Relaxed structures from a DFT study of N on Si's site next to Se on Si's site in Si (Fd-3m)

They can include metastable forms and reference structures, such as a clean host or a free molecule. Learned potentials proposed many of the starting structures, and made any amorphous part.

A periodic cell (NSeSi510, charge +1), relaxed in r2SCAN:
512
Lattice="21.7769 0 0 0 0 21.7769 0 -21.7769 0" pbc="T T T"
Si 5.448 -21.774 0.006
Si 2.725 -19.051 0.006
Si 13.622 -19.055 0.006
Si 8.18 -19.048 0.019
Si 5.45 -16.319 0.019
Si 10.898 -16.328 0.009
Si 16.341 -16.334 0.001
Si 2.723 -13.6 0.01
Si 8.17 -13.601 0.009
Si 13.616 -13.608 0.002
Si 19.06 -13.611 -0.001
Si 5.443 -10.876 0.006
Si 10.89 -10.882 0.002
Si 8.165 -8.157 0.001
Si 10.887 -5.439 -0.001
Si 10.898 0.001 0.01
Si 1.363 -9.521 1.348
Si 20.418 -6.802 1.347
Si 17.696 -4.08 1.347
Si 14.978 -1.358 1.348
Si 1.362 -20.416 1.36
Si 6.808 -20.412 1.368
Si 12.257 -20.413 1.369
Si 17.702 -20.417 1.351
Si 4.087 -17.69 1.368
Si 9.538 -17.687 1.377
Si 14.981 -17.693 1.366
Si 20.42 -17.698 1.357
Si 1.364 -14.975 1.361
Si 6.811 -14.961 1.377
Si 12.257 -14.967 1.368
Si 17.7 -14.973 1.363
Si 20.42 -12.251 1.36
Si 4.086 -12.241 1.369
Si 9.531 -12.242 1.368
Si 14.976 -12.248 1.363
Si 6.806 -9.518 1.366
Si 12.251 -9.523 1.363
Si 17.696 -9.527 1.357
Si 4.081 -6.797 1.351
Si 9.525 -6.798 1.363
Si 14.972 -6.803 1.357
Si 1.361 -4.08 1.352
Si 6.8 -4.079 1.357
Si 12.248 -4.078 1.36
Si 4.082 -1.36 1.36
Si 9.524 -1.358 1.361
Si 20.418 -1.36 1.352
Si 0.001 -19.057 2.722
Si 5.444 -19.054 2.728
Si 10.895 -19.055 2.734
Si 16.341 -19.059 2.722
Si 2.722 -16.333 2.728
Si 8.169 -16.33 2.735
Si 13.616 -16.333 2.727
Si 19.06 -16.338 2.723
Si 0.001 -13.616 2.722
Si 5.443 -13.604 2.734
Si 10.89 -13.608 2.728
Si 16.336 -13.613 2.723
Si 2.719 -10.884 2.725
Si 8.165 -10.883 2.727
Si 13.611 -10.888 2.722
Si 19.055 -10.892 2.718
Si 5.44 -8.157 2.722
Si 10.886 -8.163 2.723
Si 16.331 -8.168 2.717
Si 21.775 -8.169 2.711
Si 2.719 -5.442 2.716
Si 8.16 -5.438 2.723
Si 13.606 -5.444 2.718
Si 19.053 -5.446 2.709
Si -0.001 -2.723 2.714
Si 5.442 -2.721 2.722
Si 10.882 -2.72 2.722
Si 16.33 -2.724 2.711
Si 2.721 -0.001 2.722
Si 8.165 0 2.728
Si 13.614 -0.003 2.726
Si 19.056 -0.002 2.716
Si 4.081 -20.418 4.085
Si 9.525 -20.416 4.091
Si 14.974 -20.417 4.086
Si 20.415 -20.419 4.08
Si 1.361 -17.698 4.086
Si 6.803 -17.695 4.093
Si 12.254 -17.693 4.093
Si 17.701 -17.699 4.088
Si 4.083 -14.974 4.091
Si 9.53 -14.969 4.093
Si 14.976 -14.973 4.087
Si 20.421 -14.979 4.087
Si 1.363 -12.262 4.09
Si 17.696 -12.253 4.083
Si 6.806 -12.244 4.093
Si 12.251 -12.248 4.088
Si 4.082 -9.525 4.086
Si 9.525 -9.523 4.087
Si 14.971 -9.528 4.083
Si 20.417 -9.533 4.077
Si 1.359 -6.811 4.072
Si 6.8 -6.798 4.088
Si 12.245 -6.803 4.083
Si 17.691 -6.807 4.075
Si 4.079 -4.083 4.08
Si 9.52 -4.078 4.087
Si 14.965 -4.082 4.077
Si 20.411 -4.087 4.072
Si 1.358 -1.364 4.079
Si 6.801 -1.36 4.086
Si 12.236 -1.358 4.09
Si 17.687 -1.363 4.072
Si 2.719 -19.061 5.448
Si 16.335 -16.339 5.447
Si 13.611 -13.613 5.447
Si 19.056 -13.618 5.445
Si -0.002 -10.899 5.441
Si 10.886 -10.887 5.447
Si 16.331 -10.893 5.442
Si 2.717 -8.166 5.444
Si 8.16 -8.163 5.447
Si 13.605 -8.168 5.442
Si 19.05 -8.175 5.436
Si 21.769 -5.456 5.429
Si 10.88 -5.443 5.445
Si 16.324 -5.449 5.436
Si 2.716 -2.726 5.44
Si 13.599 -2.724 5.441
Si 19.043 -2.73 5.429
Si 5.438 -0.003 5.448
Si 16.332 -0.004 5.444
Si 21.772 -0.006 5.44
Si 8.162 -19.059 5.454
Si 13.611 -19.058 5.453
Si 19.061 -19.061 5.451
Si 0.003 -16.341 5.453
Si 5.44 -16.336 5.454
Si 10.889 -16.334 5.453
Si 2.719 -13.63 5.464
Si 8.165 -13.609 5.453
Si 5.44 -10.888 5.453
Si 5.437 -5.438 5.451
Si 8.157 -2.719 5.453
Si 10.868 -0.002 5.464
Si 1.357 -20.426 6.805
Si 6.796 -20.421 6.814
Si 12.239 -20.417 6.814
Si 17.695 -20.423 6.807
Si 4.078 -17.703 6.814
Si 9.523 -17.696 6.811
Si 14.976 -17.699 6.813
Si 20.425 -17.704 6.817
Si 1.366 -15.007 6.839
Si 6.803 -14.975 6.811
Si 12.251 -14.973 6.812
Si 17.697 -14.979 6.809
Si 4.081 -12.259 6.814
Si 14.972 -12.253 6.808
Si 20.419 -12.263 6.808
Si 9.526 -12.247 6.812
Si 1.359 -9.538 6.799
Si 6.8 -9.523 6.813
Si 12.245 -9.527 6.808
Si 17.691 -9.535 6.803
Si 4.076 -6.803 6.807
Si 9.519 -6.801 6.809
Si 14.963 -6.807 6.803
Si 20.409 -6.816 6.795
Si 1.351 -4.098 6.787
Si 6.795 -4.074 6.817
Si 12.235 -4.08 6.808
Si 17.683 -4.089 6.795
Si 4.073 -1.365 6.805
Si 9.491 -1.356 6.839
Si 14.961 -1.363 6.799
Si 20.401 -1.371 6.787
Si 21.75 -2.748 8.133
Si 0.006 -19.073 8.181
Si 5.438 -19.061 8.171
Si 10.874 -19.059 8.178
Si 16.339 -19.061 8.173
Si 2.719 -16.39 8.219
Si 8.163 -16.335 8.173
Si 13.611 -16.338 8.172
Si 19.059 -16.342 8.171
Si 0.003 -13.627 8.175
Si 5.44 -13.625 8.178
Si 10.887 -13.611 8.171
Si 16.333 -13.618 8.167
Si 2.72 -10.894 8.168
Si 8.161 -10.887 8.172
Si 13.607 -10.892 8.166
Si 19.053 -10.901 8.164
Si 5.437 -8.159 8.173
Si 10.88 -8.165 8.167
Si 16.324 -8.174 8.161
Si 21.769 -8.181 8.154
Si 19.04 -5.459 8.151
Si 2.706 -5.446 8.164
Si 8.157 -5.439 8.171
Si 13.597 -5.446 8.164
Si 5.425 -2.716 8.181
Si 10.872 -2.719 8.175
Si 16.317 -2.73 8.154
Si 2.707 -0.014 8.168
Si 8.108 -0.003 8.219
Si 13.604 -0.002 8.168
Si 19.052 -0.015 8.164
Si 4.074 -20.424 9.525
Si 9.505 -20.42 9.545
Si 14.969 -20.419 9.527
Si 20.416 -20.433 9.528
Si 6.798 -17.7 9.531
Si 12.245 -17.698 9.531
Si 17.706 -17.704 9.537
Si 4.079 -14.994 9.545
Si 9.525 -14.974 9.532
Si 14.976 -14.979 9.533
Si 20.426 -14.995 9.538
Si 1.361 -12.258 9.53
Si 6.8 -12.254 9.531
Si 12.248 -12.251 9.532
Si 17.696 -12.263 9.53
Si 4.079 -9.53 9.527
Si 9.52 -9.523 9.533
Si 14.965 -9.533 9.528
Si 20.412 -9.539 9.523
Si 1.351 -6.823 9.513
Si 6.795 -6.793 9.537
Si 12.235 -6.802 9.53
Si 17.683 -6.816 9.521
Si 4.066 -4.083 9.528
Si 9.504 -4.073 9.538
Si 14.96 -4.087 9.523
Si 20.397 -4.101 9.509
Si 1.325 -1.396 9.49
Si 12.24 -1.36 9.53
Si 17.676 -1.371 9.513
Si 1.372 -17.783 9.609
Si 6.715 -1.35 9.609
Si 8.141 -19.056 10.908
Si 13.61 -19.057 10.889
Si 19.07 -19.073 10.894
Si 0.013 -16.365 10.902
Si 5.442 -16.357 10.908
Si 10.885 -16.336 10.892
Si 16.342 -16.341 10.891
Si 2.724 -13.618 10.894
Si 8.162 -13.614 10.892
Si 13.611 -13.616 10.89
Si 19.063 -13.627 10.891
Si -0.001 -10.896 10.887
Si 5.442 -10.888 10.889
Si 10.883 -10.887 10.89
Si 16.33 -10.899 10.886
Si 2.716 -8.17 10.884
Si 8.157 -8.157 10.891
Si 13.6 -8.169 10.886
Si 19.043 -8.181 10.88
Si 16.317 -5.456 10.88
Si 21.75 -5.477 10.862
Si 5.425 -5.428 10.894
Si 10.872 -5.435 10.891
Si 2.669 -2.74 10.87
Si 8.133 -2.708 10.902
Si 13.603 -2.723 10.887
Si 19.021 -2.748 10.862
Si 21.758 -0.053 10.87
Si 10.88 0.002 10.894
Si 16.328 -0.006 10.884
Si 2.72 -19.209 11.004
Si 5.289 -0.001 11.004
Si 17.693 -20.426 12.246
Si 14.974 -17.698 12.25
Si 1.358 -9.532 12.247
Si 6.801 -9.524 12.25
Si 17.688 -9.538 12.248
Si 4.073 -6.805 12.246
Si 14.961 -6.811 12.248
Si 20.401 -6.823 12.24
Si 1.325 -4.121 12.215
Si 17.676 -4.098 12.24
Si 14.967 -1.364 12.247
Si 20.378 -1.396 12.215
Si 6.77 -20.434 12.275
Si 12.248 -20.416 12.251
Si 20.498 -17.784 12.261
Si 4.065 -17.729 12.275
Si 9.523 -17.697 12.258
Si 1.364 -14.983 12.252
Si 6.801 -14.975 12.258
Si 12.249 -14.975 12.253
Si 17.727 -15.007 12.255
Si 14.978 -12.262 12.252
Si 20.418 -12.259 12.25
Si 4.082 -12.25 12.251
Si 9.524 -12.25 12.253
Si 12.236 -9.521 12.252
Si 9.491 -6.771 12.255
Si 12.24 -4.08 12.25
Si 6.715 -4.001 12.261
Si 9.516 -1.358 12.252
Si 1.476 -20.791 12.365
Si 3.708 -1.245 12.365
N 2.324 -0.398 13.212
Si 8.166 -21.767 13.62
Si 0.116 -19.21 13.61
Si 10.894 -19.051 13.613
Si 16.336 -19.061 13.607
Si 5.544 -18.955 13.637
Si 19.107 -16.39 13.607
Si 2.732 -16.332 13.62
Si 8.193 -16.306 13.614
Si 13.616 -16.333 13.61
Si 0.006 -13.618 13.612
Si 5.448 -13.604 13.613
Si 10.899 -13.6 13.611
Si 16.353 -13.63 13.608
Si 2.721 -10.888 13.61
Si 8.166 -10.882 13.61
Si 13.614 -10.884 13.608
Si 19.056 -10.894 13.608
Si 5.437 -8.162 13.607
Si 16.332 -8.166 13.606
Si 21.772 -8.17 13.604
Si 10.868 -8.145 13.608
Si 2.707 -5.443 13.596
Si 8.108 -5.391 13.607
Si 13.604 -5.442 13.608
Si 19.052 -5.446 13.595
Si 10.88 -2.716 13.612
Si 16.328 -2.726 13.604
Si 21.758 -2.74 13.558
Si 5.289 -2.606 13.61
Si 13.61 0 13.61
Si 19.056 -0.014 13.596
Si 1.476 -1.245 14.597
Se 4.146 -20.353 15.034
Si 9.537 -20.41 14.977
Si 14.973 -20.418 14.97
Si 20.414 -20.424 14.963
Si 1.387 -17.729 14.954
Si 12.256 -17.69 14.975
Si 17.702 -17.703 14.967
Si 6.865 -17.634 15.032
Si 4.089 -14.961 14.977
Si 9.547 -14.952 14.983
Si 14.979 -14.974 14.972
Si 20.433 -14.994 14.968
Si 1.362 -12.25 14.971
Si 17.702 -12.259 14.97
Si 6.808 -12.242 14.975
Si 12.258 -12.241 14.974
Si 4.081 -9.525 14.97
Si 9.525 -9.52 14.972
Si 14.974 -9.525 14.971
Si 20.415 -9.53 14.968
Si 1.357 -6.805 14.962
Si 6.796 -6.796 14.967
Si 12.239 -6.796 14.97
Si 17.695 -6.803 14.964
Si 4.074 -4.085 14.963
Si 9.504 -4.065 14.968
Si 14.968 -4.083 14.968
Si 20.416 -4.083 14.954
Si 12.248 -1.359 14.971
Si 17.693 -1.365 14.962
Si 6.769 -1.334 14.954
Si 2.721 -2.606 16.177
Si 0.115 -0.001 16.177
Si 10.894 -21.773 16.336
Si 13.617 -19.054 16.333
Si 19.06 -19.061 16.326
Si 0.02 -16.358 16.331
Si 10.908 -16.319 16.338
Si 16.342 -16.336 16.328
Si 2.725 -13.604 16.336
Si 8.18 -13.591 16.338
Si 13.622 -13.604 16.331
Si 19.067 -13.625 16.328
Si 0.001 -10.888 16.33
Si 5.444 -10.882 16.333
Si 10.895 -10.876 16.331
Si 16.341 -10.888 16.328
Si 2.719 -8.162 16.326
Si 8.162 -8.156 16.328
Si 13.61 -8.157 16.328
Si 19.061 -8.159 16.326
Si 0.005 -5.429 16.314
Si 5.438 -5.439 16.326
Si 10.874 -5.432 16.328
Si 16.339 -5.438 16.326
Si 8.141 -2.701 16.331
Si 13.61 -2.721 16.33
Si 19.07 -2.716 16.314
Si 16.336 -0.003 16.326
Si 5.543 -21.749 16.433
Si 2.75 -18.955 16.433
Si 8.214 -19.032 16.355
Si 5.467 -16.285 16.355
Si 1.372 -4.001 17.604
Si 20.497 -1.35 17.604
Si 1.387 -20.434 17.658
Si 12.256 -20.412 17.697
Si 17.702 -20.421 17.684
Si 9.559 -17.67 17.717
Si 14.981 -17.695 17.692
Si 20.42 -17.7 17.687
Si 1.369 -14.976 17.69
Si 12.265 -14.961 17.7
Si 17.7 -14.975 17.691
Si 6.828 -14.939 17.717
Si 20.42 -12.254 17.689
Si 4.087 -12.242 17.697
Si 9.538 -12.233 17.7
Si 14.981 -12.244 17.694
Si 1.361 -9.524 17.689
Si 6.803 -9.517 17.692
Si 12.254 -9.518 17.694
Si 17.7 -9.523 17.688
Si 4.078 -6.796 17.684
Si 9.523 -6.799 17.691
Si 14.975 -6.798 17.688
Si 20.424 -6.793 17.684
Si 6.798 -4.079 17.687
Si 12.245 -4.079 17.689
Si 17.705 -4.074 17.684
Si 9.523 -1.352 17.69
Si 14.974 -1.36 17.689
Si 4.064 -1.335 17.658
Si 6.864 -20.355 17.753
Si 4.144 -17.634 17.753
Si 0.02 -19.056 19.03
Si 19.06 -10.888 19.049
Si 0.003 -8.157 19.046
Si 16.335 -8.163 19.048
Si 2.719 -5.391 18.997
Si 13.611 -5.439 19.049
Si 19.059 -5.439 19.045
Si 0.013 -2.708 19.022
Si 5.442 -2.701 19.03
Si 16.342 -2.719 19.046
Si 19.107 -0.003 18.997
Si 2.731 -21.767 19.055
Si 8.192 -21.773 19.081
Si 16.342 -19.059 19.051
Si 5.467 -19.032 19.102
Si 10.908 -19.048 19.068
Si 2.726 -16.306 19.081
Si 8.181 -16.317 19.069
Si 13.624 -16.33 19.057
Si 19.061 -16.335 19.052
Si 0.003 -13.614 19.051
Si 5.45 -13.591 19.068
Si 10.898 -13.601 19.059
Si 16.341 -13.609 19.053
Si 2.722 -10.883 19.054
Si 8.168 -10.875 19.057
Si 13.616 -10.883 19.053
Si 5.439 -8.156 19.051
Si 10.889 -8.157 19.053
Si 8.163 -5.437 19.052
Si 10.884 -2.718 19.051
Si 13.616 0 19.054
Si 4.089 -20.41 20.426
Si 9.546 -20.403 20.435
Si 14.979 -20.416 20.413
Si 20.433 -20.42 20.393
Si 1.369 -17.697 20.412
Si 6.829 -17.67 20.448
Si 12.266 -17.687 20.427
Si 17.7 -17.696 20.412
Si 4.095 -14.952 20.435
Si 9.54 -14.958 20.429
Si 14.981 -14.969 20.419
Si 20.42 -14.974 20.413
Si 1.364 -12.25 20.412
Si 6.811 -12.233 20.427
Si 12.257 -12.242 20.42
Si 17.7 -12.248 20.414
Si 4.083 -9.52 20.413
Si 9.53 -9.517 20.419
Si 14.976 -9.523 20.414
Si 20.421 -9.523 20.409
Si 1.366 -6.772 20.38
Si 6.802 -6.799 20.412
Si 12.251 -6.798 20.414
Si 17.697 -6.802 20.408
Si 4.079 -4.065 20.393
Si 9.525 -4.078 20.413
Si 14.975 -4.078 20.409
Si 20.426 -4.073 20.393
Si 1.363 -1.358 20.405
Si 6.801 -1.352 20.412
Si 12.249 -1.358 20.412
Si 17.727 -1.356 20.38
Si 19.067 -19.059 21.762
Si 0.003 -16.336 21.773
Si 0.001 -10.888 21.771
Si 16.336 -10.888 21.774
Si 13.611 -8.163 21.774
Si 19.056 -8.166 21.769
Si 2.719 -8.146 21.756
Si 0.003 -5.435 21.76
Si 5.44 -5.432 21.762
Si 16.333 -5.443 21.769
Si 2.723 -2.716 21.769
Si 8.162 -2.718 21.773
Si 13.611 -2.72 21.771
Si 19.063 -2.719 21.76
Si 0.006 0.002 21.769
Si 16.353 -0.002 21.756
